| formula | system | theory | remark | result |
|---|---|---|---|---|
| Ge(OH)3-H + H2O2 reaction (Ge–H oxidation, aqueous) | with 3 extra water molecules treated explicitly, 1 mol L⁻¹ etchant, oxidation via a multistep mechanism | ωB97M-V/SMD//B3LYP-D4 | this method missed its lab check; probably too high, as this functional overestimates saddles with a long O-O bond | ΔG‡ of TS2 measured from the separated reactants at 25 °C (H–O formation with Ge–H and O–O scission) 139.9 kJ/mol |
| aqueous-phase acidic hydrolysis of the silicon–nitrogen bond by H3O⁺ in silicon nitride modeled as the Si(NHSiH3)2(NH2)-NH2 cluster | plus 3 explicit H2O, etchant conc. 1 M, proceeding associatively | ωB97M-V/C-PCM//B3LYP-D4 | this method missed its lab check; in ωB97M-V/SMD it lies below a neighboring minimum, so is no barrier from that side | Gibbs free energy of the second transition state (H transfer) relative to the separated reactants at 25 °C -1.1 kJ/mol |
| Si–N bond cleavage in Si(NH2)3-NHSi(CH3)3 (a cluster model of SiCN) by HF in aqueous solution | plus 3 explicit H2O, etchant conc. 1 M, proceeding associatively | PBE0-D3(BJ)/SMD//B3LYP-D4 | this method missed its lab check; in ωB97M-V/SMD it lies below a neighboring minimum, so is no barrier from that side | Gibbs free energy of the second transition state (H transfer) relative to the separated reactants at 25 °C -19.5 kJ/mol |
| aqueous cleavage of the Si-O bond of Si(CH3)(OH)2-OSiH3 (a cluster model of a low-k organosilicate) by HF with acetic acid | associative reaction path, 1 M etchant as a preformed complex, 3 added explicit waters | ωB97M-V/SMD//B3LYP-D4 | this method missed its lab check; in ωB97M-V/SMD it lies below a neighboring minimum, so is no barrier from that side | Gibbs free energy of the second transition state (H transfer) relative to the separated reactants at 25 °C 47.1 kJ/mol |
| the aqueous cleavage of the Si-O bond of Si(OH)3-OB(OH)3⁻ (a cluster model of borosilicate glass) by F⁻ | 3 further explicit waters, etchant at 1 mol/L, associative path | LC-ωPBE-D3(BJ)/SMD//B3LYP-D4 | this method missed its lab check; in ωB97M-V/SMD it lies below a neighboring minimum, so is no barrier from that side; continuum solvation is poor at so high a charge | Gibbs free energy of the second transition state (H transfer) relative to the separated reactants at 25 °C 78.2 kJ/mol |
| OH⁻ attack with Si–N bond breaking at the Si(OH)2-NH site of a Si(OH)2NH(SiH2NH) ring cluster representing silicon nitride in aqueous medium | plus 3 explicit H2O, etchant conc. 1 M, proceeding associatively | r2SCAN-D4/SMD//B3LYP-D4 | this method missed its lab check; in ωB97M-V/SMD it lies below a neighboring minimum, so is no barrier from that side | G_rel of the second TS (Si–N bond rupture with 2 H transfers, 25 °C, isolated reactants = 0) -15.1 kJ/mol |
| the aqueous cleavage of the Ga-P bond of Ga(OH)2(H2O)-PH2 (a cluster model of GaP) by acid hydrolysis with H3O⁺ | 1 further explicit water, etchant at 1 mol/L, hydrolysis | LC-ωPBE-D3(BJ)/SMD//B3LYP-D4 | this method missed its lab check; in ωB97M-V/SMD it lies below a neighboring minimum, so is no barrier from that side; includes the metal's uptake of water; the metal may hold too few waters; with so few waters the separated reactants lie too high, so the etchant seems too reactive | Gibbs free energy of TS2 (Ga–P bond cleavage) relative to the separated reactants at 25 °C -6.0 kJ/mol |
| HF/AcOH-induced Si–O scission in Si(OH)3-OSiH3 (a cluster mimicking SiO2) in aqueous medium | associative reaction path, 1 M etchant as a preformed complex, 3 added explicit waters | r2SCAN-D4/SMD//B3LYP-D4 | this method missed its lab check; in ωB97M-V/SMD it lies below a neighboring minimum, so is no barrier from that side | Gibbs free energy of the second transition state (H transfer) relative to the separated reactants at 25 °C 19.8 kJ/mol; ΔG(TS4) vs. separated reactants (Si–O cleavage, 25 °C) 39.1 kJ/mol |
| aqueous-phase Si–O bond-breaking reaction between HF and Si(OH)3-OH | plus 3 explicit H2O, etchant conc. 1 M, proceeding associatively | DLPNO-CCSD(T)/CBS//B3LYP-D4 plus ωB97M-V/SMD solvation | this method missed its lab check; in ωB97M-V/SMD it lies below a neighboring minimum, so is no barrier from that side | Gibbs free energy of the second transition state (H transfer) relative to the separated reactants at 25 °C 35.0 kJ/mol |
| aqueous-phase acidic hydrolysis of the silicon–nitrogen bond by H3O⁺ in silicon nitride modeled as the Si(NH2)2F-NHSiH3 cluster | plus 4 explicit H2O, etchant conc. 1 M, proceeding associatively | PBE0-D3(BJ)/SMD//B3LYP-D4 | this method missed its lab check; in ωB97M-V/SMD it lies below a neighboring minimum, so is no barrier from that side | Gibbs free energy of the second transition state (H transfer) relative to the separated reactants at 25 °C -24.0 kJ/mol |
| Zr-N bond-breaking reaction in wet etching of an oxidized zirconium nitride surface (modeled as the cluster Zr(OH)3-NHZr(OH)3) by aqueous HF | with 3 extra explicit water molecules and 1 M etchant, route where the new group first attaches to the metal | LC-ωPBE-D3(BJ)/SMD//B3LYP-D4 | this method missed its lab check; no saddle was found, so a constrained structure stands in for it; includes the metal's uptake of water; the metal may hold too few waters; forms with a further bridge, which can be much lower, were left out | Gibbs free energy of TS2 (Zr–N bond cleavage) relative to the separated reactants at 25 °C -122.8 kJ/mol |
| wet-etch step in which HF and H3O⁺ in water jointly break the Ge-O bond of the GeO2 cluster model Ge(OH)3-OGe(OH)3 | associative reaction path, 1 M etchant as a preformed complex, 3 added explicit waters | r2SCAN-D4/SMD//B3LYP-D4 | this method missed its lab check; in ωB97M-V/SMD it lies below a neighboring minimum, so is no barrier from that side | Gibbs free energy of the second transition state (H transfer) relative to the separated reactants at 25 °C 5.5 kJ/mol |
| B-O bond-breaking reaction of water with the borosilicate glass model B(OH)F-OSi(OH)3 in aqueous solution | pure water, 3 explicit water molecules added, via the associative pathway | r2SCAN-D4/SMD//B3LYP-D4 | this method missed its lab check; in ωB97M-V/SMD it lies below a neighboring minimum, so is no barrier from that side | Gibbs free energy of the second transition state (H transfer) relative to the separated reactants at 25 °C -5.8 kJ/mol; Gibbs energy ΔG of transition state 3 (hydrogen transfer step) with respect to infinitely separated reactants at 25 °C 8.5 kJ/mol |
| aqueous cleavage of the Ge-F bond of [GeF5-F]²⁻ by water (helped by HF) | 1 M etchant, +3 explicit H2O, dissociative route | LC-ωPBE-D3(BJ)/SMD//B3LYP-D4 | this method missed its lab check; no saddle was found, so a constrained structure stands in for it; continuum solvation is poor at so high a charge | ΔG_TS2 relative to the free reactants (Ge-O bond forming, T = 25 °C) 85.6 kJ/mol |
| aqueous cleavage of the Si-O bond of SiH-O at a corner of the cage Si4O6, whose other corners bear H (a cluster model of hydrogen silsesquioxane) by HF | plus 3 explicit H2O, etchant conc. 1 M, proceeding associatively | ωB97M-V/SMD//B3LYP-D4 | this method missed its lab check; in ωB97M-V/SMD it lies below a neighboring minimum, so is no barrier from that side | G_rel of the second TS (Si–O bond rupture with 2 H transfers, 25 °C, isolated reactants = 0) 18.6 kJ/mol |
| aqueous silicon nitride etch step in which water breaks the Si-N bond of the model cluster SiF3-N(SiH3)2 with the help of ethylene diamine | plus 3 explicit H2O, etchant conc. 1 M, proceeding associatively | ωB97M-V/SMD//B3LYP-D4 | this method missed its lab check; in ωB97M-V/SMD it lies below a neighboring minimum, so is no barrier from that side | free energy of the second transition state (2 hydrogen transfers) with respect to the isolated reactants at 25 °C 1.3 kJ/mol |
| aqueous cleavage of the Si-O bond of Si(OSiH3)2(CH3)-OSiH3 (a cluster model of a low-k organosilicate) by water (helped by NH4⁺) | plus 3 explicit H2O, etchant conc. 1 M, proceeding associatively | r2SCAN-D4/SMD//B3LYP-D4 | this method missed its lab check; in ωB97M-V/SMD it lies below a neighboring minimum, so is no barrier from that side | free-energy change from the separated reactants to the second transition state (Si–O bond scission accompanied by hydrogen transfer) at 25 °C 93.3 kJ/mol |
| Si–O bond scission by HF in water for the SiH2(OH)–OSiH3 cluster model of hydrogen silsesquioxane (HSQ) | plus 3 explicit H2O, etchant conc. 1 M, proceeding associatively | PBE0-D3(BJ)/SMD//B3LYP-D4 | this method missed its lab check; in ωB97M-V/SMD it lies below a neighboring minimum, so is no barrier from that side | Gibbs free energy of the second transition state (H transfer) relative to the separated reactants at 25 °C 31.7 kJ/mol; free energy at 25 °C of the third activated complex (cleavage of the Si-O bond) with the separated reactants taken as zero 33.1 kJ/mol |
| Si–Cl bond-breaking reaction in water between HF and the Si(SiH3)3–Cl cluster model of halogen-etched Si | plus 3 explicit H2O, etchant conc. 1 M, proceeding associatively | DLPNO-CCSD(T)/CBS//B3LYP-D4 plus ωB97M-V/SMD solvation | this method missed its lab check; no saddle was found, so a constrained structure stands in for it | Gibbs free energy of TS2 (Si–Cl bond cleavage) relative to the separated reactants at 25 °C 74.3 kJ/mol |
| aqueous cleavage of the B-O bond of [B(OH)F2-OSiH3]⁻ (a cluster model of borosilicate glass) by H3PO4 | 1 M etchant, +3 explicit H2O, dissociative route | ωB97M-V/C-PCM//B3LYP-D4 | this method missed its lab check; no saddle was found, so a constrained structure stands in for it | ΔG_TS2 relative to the free reactants (B-O bond forming, T = 25 °C) 57.6 kJ/mol |
| the aqueous cleavage of the Si-Ge bond of Si(GeH3)(OH)2-GeH3 (a cluster model of SiGe) by water (helped by HF) | 3 further explicit waters, etchant at 1 mol/L, direct path with no adduct | ωB97M-V/SMD//B3LYP-D4 | this method missed its lab check; in ωB97M-V/SMD it lies below a neighboring minimum, so is no barrier from that side | free energy of the second transition state (2 hydrogen transfers) with respect to the isolated reactants at 25 °C 70.5 kJ/mol |
| F⁻-induced Si–N bond scission in Si(NHSiH3)2(OH)-NHSiH3 (a cluster representing silicon nitride) in water | plus 3 explicit H2O, etchant conc. 1 M, proceeding associatively | r2SCAN-D4/SMD//B3LYP-D4 | this method missed its lab check; in ωB97M-V/SMD it lies below a neighboring minimum, so is no barrier from that side | Gibbs free energy of the second transition state (H transfer) relative to the separated reactants at 25 °C 44.9 kJ/mol; TS3 free energy vs. free reactants (H transfer with Si-N bond rupture, 25 °C) 50.4 kJ/mol |
| wet-etch step in which HF and H3O⁺ in water jointly break the Si-O bond of the SiO2 cluster model Si(OH)3-OSi(OH)F2 | associative reaction path, 1 M etchant as a preformed complex, 3 added explicit waters | r2SCAN-D4/SMD//B3LYP-D4 | this method missed its lab check; in ωB97M-V/SMD it lies below a neighboring minimum, so is no barrier from that side | Gibbs free energy of the second transition state (H transfer) relative to the separated reactants at 25 °C 19.9 kJ/mol |
| the aqueous cleavage of the Ge-Ge bond of Ge(GeH3)F2-GeH3 (a cluster model of germanium) by water | 3 further explicit waters, in pure water, direct path with no adduct | PBE0-D3(BJ)/SMD//B3LYP-D4 | this method missed its lab check; in ωB97M-V/SMD it lies below a neighboring minimum, so is no barrier from that side | Gibbs free energy of the second transition state (H transfer) relative to the separated reactants at 25 °C 123.5 kJ/mol |
| Ga(OH)2(H2O)–PH2 + H2O (aqueous Ga–P cleavage assisted by NH3, GaP cluster model) | 3 extra explicit H2O, [etchant] = 1 M, hydrolysis pathway | PBE0-D3(BJ)/SMD//B3LYP-D4 | this method missed its lab check; in ωB97M-V/SMD it lies below a neighboring minimum, so is no barrier from that side; includes the metal's uptake of water; the metal may hold too few waters | free-energy change from the separated reactants to the second transition state (Ga–P bond scission accompanied by hydrogen transfer) at 25 °C 7.1 kJ/mol |
| the aqueous cleavage of the Ge-O bond of GeCl2(OH)-OGeH3 (a cluster model of GeO2) by HCl | 3 further explicit waters, etchant at 1 mol/L, its parts already together, associative path | r2SCAN-D4/SMD//B3LYP-D4 | this method missed its lab check; in ωB97M-V/SMD it lies below a neighboring minimum, so is no barrier from that side | Gibbs free energy of the second transition state (H transfer) relative to the separated reactants at 25 °C 25.4 kJ/mol |
| Ge–Si bond-breaking step for Ge(OSiH3)(SiH3)2-SiH3 + OH⁻ in aqueous solution (cluster model of the SiGe underlying the native oxide) | plus 3 explicit H2O, etchant conc. 1 M, proceeding associatively | ωB97M-V/C-PCM//B3LYP-D4 | this method missed its lab check; no saddle was found, so a constrained structure stands in for it | Gibbs free energy of TS2 (Ge–Si bond cleavage) relative to the separated reactants at 25 °C 97.0 kJ/mol |
| breaking of the silicon-silicon bond in Si(SiH3)2(OH)-SiH3 (a molecular model of silicon) by HF under aqueous conditions | 1 further explicit water, etchant at 1 mol/L, associative path | PBE0-D3(BJ)/SMD//B3LYP-D4 | this method missed its lab check; no saddle was found, so a constrained structure stands in for it | G(TS2) − G(separated reactants) for Si–Si cleavage with H transfer at 25 °C 148.9 kJ/mol |
| the aqueous cleavage of the Si-O bond of SiF3-OSiH3 (a cluster model of SiO2) by water (helped by H2SO4) | 3 further explicit waters, etchant at 1 mol/L, its parts already together, associative path | ωB97M-V/C-PCM//B3LYP-D4 | this method missed its lab check; in ωB97M-V/SMD it lies below a neighboring minimum, so is no barrier from that side | Gibbs free energy of the second transition state (H transfer) relative to the separated reactants at 25 °C 45.7 kJ/mol |
| OH⁻-induced Si–Si cleavage of SiF3-SiH3 in water (cluster model for Si) | plus 3 explicit H2O, etchant conc. 1 M, proceeding associatively | ωB97M-V/SMD//B3LYP-D4 | this method missed its lab check; in ωB97M-V/SMD it lies below a neighboring minimum, so is no barrier from that side | free energy of the second transition state (2 hydrogen transfers) with respect to the isolated reactants at 25 °C 16.2 kJ/mol |
| the aqueous cleavage of the P-O bond of [PH(O)2-OPH(O)2]²⁻ by water | 3 further explicit waters, in pure water, associative path | r2SCAN-D4/SMD//B3LYP-D4 | this method missed its lab check; in ωB97M-V/SMD it lies below a neighboring minimum, so is no barrier from that side; continuum solvation is poor at so high a charge | Gibbs free energy of TS2 (P–O bond cleavage) relative to the separated reactants at 25 °C 90.8 kJ/mol |
| the aqueous cleavage of the Si-Ge bond of Si(GeH3)(OH)2-GeH3 (a cluster model of SiGe) by HF | 3 further explicit waters, etchant at 1 mol/L, associative path | DLPNO-CCSD(T)/CBS//B3LYP-D4 plus ωB97M-V/SMD solvation | this method missed its lab check; the vibrations don't confirm a saddle | Gibbs free energy of TS2 (Si–Ge bond cleavage) relative to the separated reactants at 25 °C 62.8 kJ/mol |